{"compound": "ordered Si0.25Ge0.75", "space_group": "P-6m2, No. 187", "system": "ε_[1-100] = -1%, uniaxial", "method": "GFN1-xTB (tight binding)", "volume [Å^3/atom]": 23.6}
{"compound": "Bi2Te3", "system": "sheet, +1.5% biaxial strain in its plane", "method": "PBE", "average nearest-neighbour interatomic distance [Å]": 3.133, "thickness t measured between outermost atomic centres [Å]": 7.454, "distance from bismuth to the closest atom in its first coordination shell [Å]": 3.092, "distance from Bi to its farthest first-shell neighbor [Å]": 3.293}
{"compound": "Fe9Co5Ni2", "space_group": "P4/mmm, No. 123", "system": "ε = -3.6% along [100], all other strain components zero", "method": "MEAM (force field)", "strain energy [meV per atom]": 11.76, "uniaxial stress (+ tensile, − compressive) [GPa]": -9.432}
{"compound": "TaVN2", "space_group": "P4/mmm, No. 123", "method": "PBEsol", "average DOS within approximately ±0.2 eV of the Fermi level [states/eV per atom]": 0.729, "average electron speed at the Fermi level [10⁵ m/s]": 4.915}